[rev-vdW-DF2] adsorbate-free Pt(111) surface, ordered monolayer of the carboxylic acid C12H24O3 (R-COOH → RCOO* + ½ H2, R = 11-hydroxyundecyl) (remark: not checked against measurements; a small difference, which magnifies errors): reaction energy per added molecule (on going from 3.75 to 4.28 per nm², negative if favourable) = -1.5 eV, reaction energy per added molecule (on going from 4.28 to 5.00 per nm², negative if favourable) = -0.9 eV
[r2SCAN+rVV10] N* on fluorinated rutile GeO2(110) (terminal F: 5.6 nm⁻², bridging F: 5.6 nm⁻²), coverage 0.93 per nm², reacted: NF (with F from the surface, on Ge) (remark: not checked against measurements; depends on the slab's thickness; other products may be lower): reactive adsorption energy from the gas (negative if exothermic) = -0.39 eV
[ωB97M-V/C-PCM//B3LYP-D4] aqueous reaction in which the HO2⁻ anion oxidizes the germanium–silicon bond of the SiGe model cluster Ge(OH)F2-SiH3, 3 further explicit waters, etchant at 1 mol/L, multistep oxidation (remark: this method missed its lab check; the change with temperature is unreliable; ωB97M-V's barriers for Ge and SiGe are far above those from measured etch rates): log10 of the Eyring rate per bond in s⁻¹ (80 °C, 1 mol/L of etchant) = 0.4
[HSE06-D3(BJ)//r2SCAN+rVV10] H-terminated Ge(100)-(2×1) (one H per dimer atom), etch step (*Ge)2(*GeH)Ge• + CCl4(g) → (*Ge)2(*GeH)GeCl + CCl3(g) (the dangling bond taking Cl from CCl4), 1.28 nm² cell (remark: its k-points omit Γ, so the gap may be too wide): lowest unoccupied level of the slab (after the step, with any gaseous product gone, relative to vacuum) = -3.67 eV